First-principles data

In the lab, undoped TaNO (P21/c) shows a band gap of 2.29 eV.
Task: estimate the HSE06 hybrid DFT result for Se_Ta in β-TaNO (P21/c) (1 in 8).
Answer: calculated widest gap near the Fermi level 1.377 eV, calculated gap between filled and empty levels 1.199 eV, net spin moment of the cell 1 μB and largest spin moment on one atom 0.554 μB

Task: estimate the LC-ωPBE result for SrB2PtO6 (R-3).
Answer: calculated widest gap near the Fermi level 9.859 eV and calculated gap between filled and empty levels 9.859 eV

Task: estimate the r2SCAN meta-GGA result for Ga_Cu in CuPbF6 (P-1) (1 in 4).
Answer: calculated widest gap near the Fermi level 0.289 eV and calculated gap between filled and empty levels 0.000 eV

Experimentally, BaZnOS (orthorhombic) has a band gap of 3.9 eV.
Task: estimate the DD-r²SCANH result for BaZnOS (Pca21).
Answer: calculated widest gap near the Fermi level 3.898 eV and calculated gap between filled and empty levels 3.898 eV